Computed values

- ordered Si0.5Sn0.25Ge0.25 (P-4m2), arsenic at the germanium position (AsGe), 1/8 substitution: r2SCAN a 4.102 Å, c 5.777 Å, ⟨d⟩ from the doped site to its 4 NNs 2.483 Å, per-atom volume change ΔV/V0 0.575 %